Simulation summary

ωB97M-V/SMD//B3LYP-D4 run on the aqueous cleavage of the Si-O bond of Si(NH2)2(OH)-OSiH3 (a cluster model of silicon oxynitride) by HF2⁻ with NH4⁺, 3 further explicit waters, etchant at 1 mol/L, its parts already together, associative path (remark: this method missed its lab check; probably overstates the barrier, as another protonated group would leave first) finished: in vacuo electronic energy contribution to the free energy of activation at 25 °C = 83.0 kJ/mol, continuum solvation contribution to ΔG‡ at 25 °C = 1.9 kJ/mol, zero-point energy contribution to the Gibbs free energy of activation at 25 °C = -0.9 kJ/mol, ΔH‡_thermal (25 °C, excl. ZPE) = -4.6 kJ/mol, −TΔ‡S (25 °C) = 9.8 kJ/mol
LAK on r2SCAN geometries run on gallium zinc oxide (amorphous, 1 Ga per 1 Zn), Zn atom (bonded to 4 O; 3.26 Å from the defect) at an O vacancy holding one H (charge -1; as H on metal; the missing O was bonded to 2 Ga and 1 Zn; nearest metals Zn at 1.7 Å, Ga at 1.7 Å, Ga at 2.1 Å, Zn at 3.4 Å and Ga at 3.5 Å) (remark: such values missed their lab check; a learned potential made the glass; metals trap two of the electrons) finished: C_Q(⁶⁷Zn) = 13.4 MHz
RPBE-D3//r2SCAN+rVV10 run on Zr(NEtMe)4 adsorbed on a free monolayer of h-BN, adsorbed as the whole molecule, 0.74 per square nanometre (remark: not checked against measurements) finished: adsorbate binding energy Eb (more negative = stronger binding) = -0.80 eV
PBEsol on r2SCAN geometries run on Sn at an Hf site in a-Hf41Si11N48, avg. over sites (remark: not checked against measurements; a learned potential made the glass) finished: substitution energy with bulk Sn and bulk Hf as reference states = 4.21 eV
HSE06 run on ordered PbZr0.5Ti0.5O3 (space group R3m), Fe substitutional on Ti (remark: less sure for a partly filled d or f shell; the host's gap is unsure; this method missed its lab check) finished: E(-1/+1) - E_VBM = 0.26 eV, E_CBM - E(-1/+1) = 3.66 eV
r2SCAN on r2SCAN+rVV10 geometries run on bare Ru(0001) slab, surface Ru atom (bonded to 9 Ru, and to Si of the adsorbate; level with the adsorbate-free surface's top heavy atom) beside the adsorbed product of the step SiCl4 → SiCl3* + Cl*, adsorbed at an areal density of 0.99/nm² (remark: the product may have lower forms) finished: initial-state Bader charge of Ru (no core hole) = -0.35 e, Bader charge on Ru in the core-hole state, including the charge of the hole = -0.63 e
r2SCAN+rVV10 run on KNbO3 in its perovskite form, monoclinic Cm film, (110) epitaxy, isotropic in-plane strain +2%, pseudocubic b ≥ a (remark: not checked against measurements; functionals give different space groups; one mode may be slightly unstable; from finite fields, so perhaps 2-3% low) finished: optical relative permittivity parallel to a = 4.86, optical dielectric constant along the b axis = 4.86, clamped-ion dielectric constant in the c direction = 4.58
r2SCAN-D4//ωB97X-D3(BJ) (ωB97X-V for some structures) run on product complex for the gas-phase protonolysis reaction WH3F3 + H2 → WH4F2 + HF, singlet state (remark: not checked against measurements) finished: ΔH(298 K) relative to separated reactants = 109.9 kJ/mol
ωB97M-V/SMD//B3LYP-D4 run on the aqueous cleavage of the Sn-O bond of Sn(OH)3-OGa(OH)2(H2O) (a cluster model of an oxide of In, Ga, Zn or Sn, such as IGZO or ITO) by water, 3 further explicit waters, in pure water, hydrolysis (remark: this method missed its lab check; includes the metal's uptake of water; the metal may hold too few waters; forms with a further bridge, which can be much lower, were left out) finished: product complex (PC) electronic energy relative to infinitely separated reactants = -115.4 kJ/mol
HSE06 run on wurtzite AlN (space group P6_3mc), defect pair of a Hf substitutional on Al and a Sc substitutional on Al, charge 0, spin 1/2, about C1 symmetry, nucleus: Sc with 4 N at 2.05 to 2.11 Å, part of the defect and with the most spin (remark: not checked against measurements) finished: scandium-45 quadrupole coupling constant (QCC) = 16.6 MHz, asymmetry parameter η = 0.86
PBEsol run on Co (space group P6_3/mmc), randomly distributed B interstitials, 12.0 for every 100 sites of the host lattice, starting from ferromagnetic order (remark: from only two cells; many defects may have changed form on relaxing; a cell changed shape, which a film might not allow) finished: density of states at the Fermi level = 0.93 states/(eV atom)
PBEsol (partly with r2SCAN force constants) + T-matrix and Boltzmann transport run on wurtzite GaN (space group P63mc), interstitial Na, charge +1, no free-carrier scattering, 1e20 defects/cm³ (remark: the same calculation in r2SCAN missed its lab check on dopants that give free carriers; the defect's scattering is probably a little low) finished: κL (⊥ c, 300 K) = 137 W/(m·K), lattice thermal conductivity along the c axis at 300 K = 130 W/(m·K)
HISS + one-dimensional multiphonon theory with HSE06 coupling run on MgO (space group Fm-3m), Zr on Mg's site, net spin 0 μB at charge +2 and 1 μB at charge +1 (remark: the carrier changes its orbital on the way; from an extrapolated curve; other routes probably dominate; such values missed their lab check badly, and real capture can be far faster) finished: direct multiphonon electron capture cross-section at 300 K, charge state +2 = 9.2e-19 cm²
LAK on r2SCAN geometries run on amorphous indium gallium zinc oxide with an atomic ratio of In:Ga:Zn = 5:1:6, O atom (bonded to 2 In and 1 Zn; to 3 In and 1 Zn without the defect; 2.70 Å from the defect) at an O vacancy (charge +2; the missing O was bonded to 2 In and 2 Zn; nearest metals Zn at 2.1 Å, In at 2.2 Å, In at 2.3 Å, Zn at 2.4 Å and Zn at 3.2 Å) (remark: such values missed their lab check; a learned potential made the glass) finished: ¹⁷O quadrupole coupling C_Q (eQV_zz/h) = 4.04 MHz
r2SCAN + harmonic transition-state theory run on non-defective O atom near the HfO2/Si(001) interface, 0.3 Å into the amorphous HfO2 from interface 1, the upper (001) face of Si against HfO2, total charge +1, reaction: H in a bond of the channel → H on the interface's O (remark: one path at one site in one model; more than one step, with one saddle converged; only H's modes are counted; no tunnelling; not checked against measurements) finished: deuterium kinetic isotope effect (kH/kD) on the forward rate constant at 125 °C = 2.3, deuterium kinetic isotope effect (kH/kD) on the forward rate constant at 400 °C = 1.7, ratio of reverse rate constants for H and D, kr(H)/kr(D), at 125 °C = 5.9, ratio of reverse rate constants for H and D, kr(H)/kr(D), at 400 °C = 2.9
r2SCAN ΔSCF on r2SCAN+rVV10 geometries run on amorphous SiO2 with 4.1 OH per nm², O atom (in C2H5OSb; bonded to C and Sb) of the adsorbed product of the step O-H* + O-Sb(OEt)2* → (O)2Sb(OEt)* + EtOH (earlier: Sb(OEt)3 binds at O-H and loses OEt as EtOH), coverage 0.69 per nm² (remark: not checked against measurements; one small patch, and a learned potential made the glass; the surface is metastable, as it has a lower form; the product may have lower forms) finished: initial-state part of the O 1s shift (relative to O bonded to C and Sb in gaseous Sb(OEt)3) = 0.64 eV
r2SCAN+rVV10 run on Re(0001) with 1.0 O per nm² on its terrace, etch step *Re + *O → ReO(g) (the Re is an adatom, and takes O from the terrace), 1.05 nm² cell (remark: the open-shell product is less sure) finished: ZPVE correction to the reaction energy to the isolated products = -0.06 eV
r2SCAN+rVV10 run on bare molybdenum (110) substrate, band of the symmetric Mo-C stretch of CH3 bonded to three Mo (one mode per cell) at the reacting site after the step Pt(MeCp)Me3 → Pt(MeCp)Me2* + Me*, cell covering 1.1 square nanometres (remark: such values missed their lab check in r2SCAN+rVV10; other bonds also changed, which the equation doesn't show; the product may have lower forms) finished: harmonic normal-mode frequency = 415 1/cm, vibrational wavenumber in the harmonic approximation with hydrogen exchanged for deuterium = 390 1/cm
HSE06 run on alpha-As2Se3, C substitutional on Se, 4e position, CN = 2 (As), average neighbour distance 2.41 Å finished: closest carbon–selenium distance, charge state +2 = 1.96 Å, C dopant offset from the lattice site at q = +2 = 1.90 Å
PBEsol run on monoclinic ZrO2, space group P21/c, doped with gallium (6.25% of cation sites) and containing 1.56% compensating oxygen vacancies, on a (001) polar-phase template at +1% epitaxial strain, in its own energetically favored orientation, one Zr30Ga2O63 quasirandom configuration (remark: not checked against measurements) finished: relative energy with respect to the ferroelectric Pca2_1 film = -44.6 meV per formula unit
rev-vdW-DF2 run on SiH2I adsorbed on Ni-terminated δ-Ni2Si(100) (axes b < a < c) precovered with 2.9 PF3 per nm², 1.05 nm² of surface per periodic cell (remark: the layer rearranges into a higher form than its reference, and a lower one may exist) finished: Bader charge on the adsorbate (net) = 0.19 e, work-function difference between the surface with and without the adsorbate = -0.31 eV, wavenumber of the stiffest harmonic adsorbate mode = 2123 1/cm
harmonic transition-state theory on rev-vdW-DF2 run on the reaction CH3C(O)CHCHCHCH* + O* → CH2C(O)CHCHCHCH* + OH* on Pt(111) (remark: this method missed its lab check on barriers; the barrier may be too low, as DFT didn't follow the whole path) finished: 200 °C forward rate constant per site at unit coverages, log10(k/s⁻¹) = 1.3, 300 °C forward rate constant per site at unit coverages, log10(k/s⁻¹) = 3.1, 400 °C forward rate constant per site at unit coverages, log10(k/s⁻¹) = 4.3, lg(k_rev/s⁻¹) at 300 °C, site-normalised, unit coverages = 3.3
RPBE ΔSCF on r2SCAN+rVV10 geometries run on Ir(111) surface with a 1/4 ML (2×2) oxygen overlayer in fcc hollow sites, surface Ir atom (bonded to 9 Ir, and to O and C of the adsorbate; 1.3 Å below the adsorbate-free surface's top heavy atom) beside reacted Cr(CO)6 (split into C4CrO4 (on Ir), CO2 (with O from the slab, with no bond to the surface) and CO (on Ir)), adsorbed at an areal density of 0.98/nm² (remark: its lab check passed, but had no case like this; other products may be lower) finished: binding energy of the Ir 4f7/2 photoemission line (zero at the Fermi level, calibrated using one measured line) = 60.49 eV, Ir 4f7/2 core-level shift with respect to the substrate line = -0.32 eV
r2SCAN with a full core hole run on amorphous indium gallium zinc oxide with an atomic ratio of In:Ga:Zn = 10:1:1, O atom (neighbours In at 2.14 Å (which has 5 O), In at 2.15 Å (5 O), In at 2.17 Å (7 O), In at 2.18 Å (6 O)), quench 6, defect-free, rearranged to lower energy, 1 eV broadening, energies calibrated to expt. ZnO peak (remark: not checked against measurements; a learned potential made the glass) finished: O K-edge absorption intensity at the top of peak 1 of 2 (as a cross section) = 1.37 Mb, cross section at the 2nd of 2 maxima in the O K-edge NEXAFS = 0.72 Mb